{"compound": "a-SiO2 (4.1 OH/nm²)", "system": "HfI4 adsorbed on a full inhibitor layer of trimethoxy(propyl)silane (bound by Si(nPr)(OMe)3 + H* → SiC5H13O2* + CH4O; 2.8 per nm²), less one molecule per cell,, 1.45 nm² surface unit cell, gas-phase pressure of 10 Pa", "method": "transition-state theory on ωB97M-V//r2SCAN+rVV10", "remark": "not checked against measurements; one patch of a glass that a learned potential made; the slab has a lower form; with estimated vibrations", "log10 θ_mol,eq (fractional, non-reactive) at 250 °C": 0.0}
{"compound": "In-Ga-Zn oxide (amorphous, 2:2:1 metal atomic ratio)", "system": "O atom (bonded to 1 In and 2 Ga at 1.83 to 2.27 Å), no defects, quench #8", "method": "LAK on r2SCAN geometries", "remark": "such values missed their lab check; a learned potential made the glass", "nuclear quadrupole coupling constant C_Q of ¹⁷O [MHz]": 4.32}
{"compound": "non-crystalline InGaZnO4", "system": "Ga atom (with a share of the trapped electrons; neighbours O at 1.90, 1.91, 1.92 and 2.32 Å; nearest metal Ga at 2.71 Å; 1.67 Å from the defect) at an O vacancy (charge 0; the missing O was bonded to 1 In, 2 Ga and 1 Zn; nearest metals Ga at 1.5 Å, Ga at 1.7 Å, Zn at 2.2 Å, In at 2.4 Å and Ga at 3.5 Å)", "method": "DFT-r2SCAN", "remark": "such values missed their lab check; a learned potential made the glass; the sign means little, as η is near 1", "NQCC C_Q for Ga-71 [MHz]": 6.8, "quadrupolar asymmetry parameter ηQ": 0.78}
{"compound": "In-Ga-Zn oxide (amorphous, 10:1:1 metal atomic ratio)", "system": "O atom (neighbours In at 2.11 Å (which has 6 O), In at 2.12 Å (6 O), In at 2.14 Å (5 O), In at 2.32 Å (6 O); 3.54 Å from the defect) at an O vacancy (charge +2; the missing O was bonded to 3 In; nearest metals In at 1.9 Å, In at 2.2 Å, In at 2.6 Å, In at 3.5 Å and In at 3.7 Å)", "method": "DFT-r2SCAN", "remark": "not checked against measurements; a learned potential made the glass; the structure isn't a minimum in HSE06; includes a lasting rearrangement of the glass; without the cell's charged background, about 0.2 eV higher per unit of positive charge; with the core hole its sign may differ", "O 1s BE shift (initial state only) vs. mean O BE of the defect-free film [eV]": 0.35, "initial-state chemical shift of the O 1s XPS binding energy from the same atom's defect-free value [eV]": 0.55}